An oxygen substitutional on boron in Cr23C6-type Fe23B6 (1 out of 6) was studied in GGA-PBEsol, where its cell parameter a equals 10.48 Å, its average distance from the dopant site to its 8 nearest neighbors equals 2.116 Å and its relative change in mean atomic volume equals 1.071 %. A platinum substitutional on copper in Ca3Cu2 (P4/mbm) (1 out of 12) was studied in r²SCAN, where its cell parameter a equals 7.717 Å, its unit-cell parameter c equals 4.368 Å, its average distance from the dopant site to its nearest neighbor equals 2.571 Å and its relative change in mean atomic volume equals -0.556 %. A chromium substitutional on rhodium in WRh3 (P63/mmc) (1 out of 18) was studied in r²SCAN, where its cell parameter a equals 5.447 Å, its unit-cell parameter c equals 4.341 Å, its average distance from the dopant site to its 12 nearest neighbors equals 2.673 Å and its relative change in mean atomic volume equals -0.572 %. Within r²SCAN, a manganese substitutional on silicon in A15 Nb3Si (Pm-3n) (12.5% Mn substitution) is found to have a cell parameter a of 5.095 Å, an average distance from the dopant site to its 12 nearest neighbors of 2.842 Å and a relative change in mean atomic volume of -0.222 %. An aluminum substitutional on platinum (site 1 of 2) in RuRh7Pt4 (P-3m1) (25% Al substitution) was studied in r²SCAN, where its cell parameter a equals 2.722 Å, its unit-cell parameter c equals 26.35 Å, its average distance from the dopant site to its 12 nearest neighbors equals 2.628 Å and its relative change in mean atomic volume equals -1.081 %. An arsenic substitutional on tin in SrIr2SnSb (P4/nmm) (25% As substitution) was studied in r²SCAN, where its cell parameter a equals 4.442 Å, its unit-cell parameter c equals 10.92 Å, its average distance from the dopant site to its 4 nearest neighbors equals 2.533 Å and its relative change in mean atomic volume equals -1.735 %. Within r²SCAN, a titanium substitutional on niobium in NbS (P-3m1) (1 out of 18) is found to have a cell parameter a of 3.297 Å, a unit-cell parameter c of 6.618 Å, an average distance from the dopant site to its 6 nearest neighbors of 2.479 Å and a relative change in mean atomic volume of -0.185 %. Pb3Se2Te (P2/m) was studied in r²SCAN, where its cell parameter a equals 7.717 Å, its lattice constant b equals 4.458 Å and its unit-cell parameter c equals 10.92 Å.